Computed values

Formula & Symmetry & System & Theory & Remark & ²⁵Mg principal hyperfine coupling constant of smallest magnitude [MHz] & ²⁵Mg principal hyperfine coupling constant of intermediate magnitude [MHz] & Largest-magnitude ²⁵Mg A-tensor eigenvalue [MHz] \\
\hline
alpha-quartz SiO2 & P3221 & C on Si's site next to Mg on Si's site, charge -1, spin 1/2, about C1 symmetry, nucleus: Mg with 4 O at 1.87 to 2.00 Å, part of the defect, 3.67 Å from the atom with the most spin & HSE06 & the isotropic part lacks core polarization & -0.13 & 0.16 & 0.17 \\